an O vacancy with added H and F near the interface of amorphous SiO2 on amorphous InGaZnO4, 1.6 Å into the amorphous SiO2 from interface 1 | TASK (remark: one site in one model; one charge is only metastable; includes a wider rearrangement of the stack; the same calculation in HSE06 missed its lab check) | Fermi level above the amorphous InGaZnO4 VBM at which charge states +2 and 0 have equal formation energy: 2.57 eV